Calculated properties

crystal; symmetry; case; theory; result
ZnGa2SnN4; I-4; -; DFT-HSE06; calculated VBM–CBM gap 1.95 eV
wurtzite BeTe; -; (10-10) slab; DFT-r2SCAN; "ionization potential (semilocal DFT) 5.33 eV; χ (semilocal DFT) 2.76 eV"
Sc7O6N2; P-1; -; DFT-r2SCAN; "crystallographic density D_x 4.20 g/cc; energy above the convex hull of competing phases 29 meV/atom; atomisation energy per atom 6.82 eV atom⁻¹; DOS at E_F 0.25 per eV per atom"
tetragonal TlInSe2; I4/mcm; -; DFT-r2SCAN; net magnetization 0.00 μ_B/atom